Task: estimate the DFT (PBEsol) result for CuPS₃ [P4₂/mnm, no. 136] (at 6 GPa) (remark: doubtful).
Answer: static ε_r 11